Calculated properties

At the SevenNet-0 (machine-learned potential) level, tetragonal Na₂SbO₃F (I4mm) shows a lowest optical-branch frequency at the BZ center (negative for an imaginary mode) of 63.12 cm^-1.